Computed values

| formula | symmetry | method | result |
|---|---|---|---|
| WTa | #11 | DFT (r2SCAN) | 11 component of the elastic stiffness tensor in Voigt notation 318 GPa; 12 component of the elastic stiffness tensor in Voigt notation 220 GPa; 13 component of the elastic stiffness tensor in Voigt notation 204 GPa; 22 component of the elastic stiffness tensor in Voigt notation 358 GPa; 23 component of the elastic stiffness tensor in Voigt notation 205 GPa; 33 component of the elastic stiffness tensor in Voigt notation 380 GPa |
| AgPd2Ba | #166 | DFT (r2SCAN) | (ρλ)_max (worst transport axis) 56.3 ×10⁻¹⁶ Ω m² |